| Crystal | System | Method | Remark | Shift in the O K-edge absorption threshold with respect to the same atom without the defect [eV] | O K-edge XANES centroid shift (same atom, with defect minus without) [eV] |
|---|---|---|---|---|---|
| underdense amorphous InGaZnO₄ of density 4.75 g/cm³ | O atom (neighbours Zn at 1.92 Å (which has 4 O), In at 2.00 Å (4 O), In at 2.08 Å (5 O); 2.39 Å from the defect) at an O vacancy (charge +2; the missing O was bonded to 3 In; nearest metals In at 2.4 Å, In at 2.6 Å, In at 2.9 Å, Zn at 3.1 Å and In at 4.0 Å) | r2SCAN with a full core hole | such values missed their lab check; a learned potential made the glass | -0.70 | -0.34 |